DFT results

The reaction C-H* + HfCl4 → C-HfCl3* + HCl (ligand exchange on a hydrogen-ended surface) on diamond(111), with one H on each top C atom (slab model with a 0.88 nm² lateral cell) was studied in HSE06-D3(BJ)//r2SCAN+rVV10 with a ωB97M-V cluster correction (remark: not checked against measurements), where its binding energy before reaction (negative if bound) equals -0.48 eV, its energy of the separated products relative to the separated reactants equals 2.19 eV, its reaction energy excluding product desorption (separated reactants to adsorbed products) equals 1.95 eV and its desorption energy of the gaseous product equals 0.24 eV. The etch step CH3Cl(g) → CH3 (on 1 O) + Cl (on 1 W) (CH3Cl breaking its C-Cl bond) on WO$_{3}$(001) (monoclinic phase, bare surface) (periodic surface cell, 1.08 nm² in area) was studied in r2SCAN+rVV10 (remark: not checked against measurements), where its initial-state adsorption energy E$_{ads}$ (negative values indicate binding) equals -0.72 eV and its ΔE from the separated reactants to the product equals -0.39 eV.